Calculated properties

With r²SCAN, we obtain for C migration by the interstitial mechanism in Ni2Si in Pnma (remark: not checked against measurements) a migration barrier for diffusion along [010] (without zero-point energy) of 0.90 eV and a migration barrier for diffusion along [010] (with zero-point energy) of 0.86 eV.